- Y7C2NI12 (P-1): r²SCAN+rVV10 shifted to the HSE06 gap refractive index at long wavelengths 2.27, electronic permittivity 5.16, refractive index at 589 nm 2.45, birefringence at long wavelengths 0.076, birefringence at 589 nm 0.138, onset of direct absorption at 1 per μm 2.85 eV
- NdYCrN$_4$ (P2$_1$/m, no. 11): r²SCAN shifted to the HSE06 gap refractive index at long wavelengths 2.72, electronic permittivity 7.38, refractive index at 589 nm 2.95, birefringence at long wavelengths 0.139, birefringence at 589 nm 0.191, onset of direct absorption at 1 per μm 2.74 eV
- Dy2CdGe4O12 (P-1): r²SCAN shifted to the HSE06 gap refractive index at long wavelengths 1.77, electronic permittivity 3.13, refractive index at 589 nm 1.79, birefringence at long wavelengths 0.039, birefringence at 589 nm 0.040, Abbe number 47
- Bi$_4$NiS$_7$ (C2/m, no. 12): r²SCAN shifted to the HSE06 gap refractive index at long wavelengths 3.36, electronic permittivity 11.3, refractive index at 589 nm 4.15, birefringence at long wavelengths 0.447, birefringence at 589 nm 0.884, onset of direct absorption at 1 per μm 1.89 eV
- ErCu3Fe4O12 (Im-3, no. 204): r²SCAN+U shifted to the HSE06 gap (remark: 4f levels left out) refractive index at long wavelengths 2.85, electronic permittivity 8.10, refractive index at 589 nm 4.17, onset of direct absorption at 1 per μm 2.04 eV, computed onset above band gap 0.00 eV, onset of direct absorption at 10 per μm 2.17 eV
- C$_{12}$H$_8$Cl$_4$N$_2$ (C2/c, no. 15): r²SCAN+rVV10 shifted to the HSE06 gap refractive index at long wavelengths 1.92, electronic permittivity 3.68, refractive index at 589 nm 2.00, birefringence at long wavelengths 0.479, birefringence at 589 nm 0.575, Abbe number 15
- NaLi2I2Br (Cmc21): r²SCAN+rVV10 shifted to the HSE06 gap refractive index at long wavelengths 1.72, electronic permittivity 2.96, refractive index at 589 nm 1.76, birefringence at long wavelengths 0.012, birefringence at 589 nm 0.014, Abbe number 29
- BiSbO$_3$ (Pnnm, no. 58): r²SCAN shifted to the HSE06 gap + spin-orbit coupling refractive index at long wavelengths 2.26, electronic permittivity 5.12, refractive index at 589 nm 2.38, birefringence at long wavelengths 0.178, birefringence at 589 nm 0.228, Abbe number 14